{"compound": "amorphous InGaZnO4 with a low mass density of 5.53 g cm⁻³", "system": "Ga atom (bonded to 4 O; 2.87 Å from the defect) at interstitial H (charge +1; as a hydroxyl; nearest metals In at 2.5 Å, Zn at 2.6 Å, In at 2.6 Å, Zn at 2.7 Å and Ga at 2.9 Å)", "method": "HSE06 on r2SCAN geometries", "remark": "such values missed their lab check; a learned potential made the glass; includes a lasting rearrangement of the glass", "NQCC C_Q for Ga-71 [MHz]": -26.3}